DFT results

At the GFN1-xTB (tight binding) level, Bi6TeSe5 [P3m1] shows a G_Hill of 19.02 GPa, a VRH-averaged elastic modulus E of 51.39 GPa, a single-crystal elastic constant C11 of 89.20 GPa, a single-crystal elastic constant C12 of 43.81 GPa, a single-crystal elastic constant C13 of 47.31 GPa and a single-crystal elastic constant C33 of 66.71 GPa.

According to PET-MAD-S 1.6 (machine-learned potential), PdCd3 [Pm-3m] (same cell size and shape as ZrCd3) has a G_Hill of 11.88 GPa, a VRH-averaged elastic modulus E of 32.95 GPa, a single-crystal elastic constant C11 of 64.42 GPa, a single-crystal elastic constant C12 of 40.78 GPa, a single-crystal elastic constant C44 of 11.91 GPa and a ν (Hill average) of 0.387.

Experiment gives unstrained TiCu (amorphous) a Young's modulus of 98.6 GPa (metallic glass). According to MACE-MPA-0 (machine-learned potential), B2 TiCu [Pm-3m] (same cell size and shape as TiRu) has a G_Hill of 24.08 GPa, a VRH-averaged elastic modulus E of 67.52 GPa, a single-crystal elastic constant C11 of 116.3 GPa, a single-crystal elastic constant C12 of 114.0 GPa and a single-crystal elastic constant C44 of 74.96 GPa.

At the PET-OMat-S (machine-learned potential) level, ScBi2FeO6 [R3] shows a G_Hill of 48.40 GPa, a VRH-averaged elastic modulus E of 125.6 GPa, a single-crystal elastic constant C11 of 205.8 GPa, a single-crystal elastic constant C12 of 104.9 GPa, a single-crystal elastic constant C13 of 50.50 GPa and a single-crystal elastic constant C33 of 141.0 GPa.

At the SevenNet-l3i5 (machine-learned potential) level, V4TiCN4 [P3m1] shows a G_Hill of 154.7 GPa, a VRH-averaged elastic modulus E of 401.1 GPa, a single-crystal elastic constant C11 of 537.1 GPa, a single-crystal elastic constant C12 of 264.1 GPa, a single-crystal elastic constant C13 of 133.0 GPa and a single-crystal elastic constant C33 of 829.5 GPa.

At the MACE-MPA-0 (machine-learned potential) level, SrInSn [P6_3/mmc] shows a G_Hill of 22.81 GPa, a VRH-averaged elastic modulus E of 56.34 GPa, a single-crystal elastic constant C11 of 74.04 GPa, a single-crystal elastic constant C12 of 29.11 GPa, a single-crystal elastic constant C13 of 20.77 GPa and a single-crystal elastic constant C33 of 43.51 GPa.

At the SevenNet-l3i5 (machine-learned potential) level, L12 TiZn3 [Pm-3m] shows a G_Hill of 36.35 GPa, a VRH-averaged elastic modulus E of 97.35 GPa, a single-crystal elastic constant C11 of 132.3 GPa, a single-crystal elastic constant C12 of 84.92 GPa, a single-crystal elastic constant C44 of 48.41 GPa and a ν (Hill average) of 0.339.

According to MACE-MPA-0 (machine-learned potential), InGaAlAs3 [Cm] has a G_Hill of 27.86 GPa and a VRH-averaged elastic modulus E of 72.61 GPa.

At the rigid-ion Morse (force field) level, NiSnO3 [R3c] shows a G_Hill of 100.4 GPa, a VRH-averaged elastic modulus E of 255.4 GPa, a single-crystal elastic constant C11 of 317.9 GPa, a single-crystal elastic constant C12 of 118.7 GPa, a single-crystal elastic constant C13 of 125.3 GPa and a single-crystal elastic constant C33 of 310.0 GPa.

According to MACE-MPA-0 (machine-learned potential), B2Al3AsSb4 [Imm2] has a G_Hill of 22.94 GPa, a VRH-averaged elastic modulus E of 61.59 GPa, a ν (Hill average) of 0.342, a Vickers hardness HV from an empirical formula of 3.465 GPa, a longitudinal acoustic velocity (polycrystalline average) of 4.533 km/s and an isotropic aggregate VS of 2.221 km/s.

At the SevenNet-0 (machine-learned potential) level, InGaAl2O6 [Cm] shows a G_Hill of 62.13 GPa, a VRH-averaged elastic modulus E of 163.4 GPa, a ν (Hill average) of 0.315, a longitudinal acoustic velocity (polycrystalline average) of 6.848 km/s, an isotropic aggregate VS of 3.556 km/s and a θD^el of 527.9 K.

According to PET-OMat-S (machine-learned potential), CoPt2PdSi4 [Pm] has a G_Hill of 72.01 GPa, a VRH-averaged elastic modulus E of 189.4 GPa, a ν (Hill average) of 0.315, a longitudinal acoustic velocity (polycrystalline average) of 5.253 km/s, an isotropic aggregate VS of 2.728 km/s and a θD^el of 374.3 K.

According to MEAM (force field), Co5Pd [Amm2] has a G_Hill of 102.9 GPa, a VRH-averaged elastic modulus E of 269.6 GPa, a ν (Hill average) of 0.310, a longitudinal acoustic velocity (polycrystalline average) of 6.325 km/s, an isotropic aggregate VS of 3.318 km/s and a θD^el of 484.2 K.

According to PET-OMat-S (machine-learned potential), Ge2SeTe [R-3m] has a G_Hill of 31.84 GPa, a VRH-averaged elastic modulus E of 79.30 GPa, a single-crystal elastic constant C11 of 91.80 GPa, a single-crystal elastic constant C12 of 24.03 GPa, a single-crystal elastic constant C13 of 39.38 GPa and a single-crystal elastic constant C33 of 78.09 GPa.

According to PET-OMAD-S (machine-learned potential), PbSn4Se5 [I4/mmm] has a G_Hill of 21.91 GPa, a VRH-averaged elastic modulus E of 57.37 GPa, a single-crystal elastic constant C11 of 79.59 GPa, a single-crystal elastic constant C12 of 60.10 GPa, a single-crystal elastic constant C13 of 10.28 GPa and a single-crystal elastic constant C33 of 129.6 GPa.

At the DFT (LDA) level, ScAlN2 [P4/mmm] shows a G_Hill of 187.4 GPa, a VRH-averaged elastic modulus E of 445.6 GPa, a single-crystal elastic constant C11 of 511.5 GPa, a single-crystal elastic constant C12 of 68.38 GPa and a single-crystal elastic constant C13 of 140.1 GPa.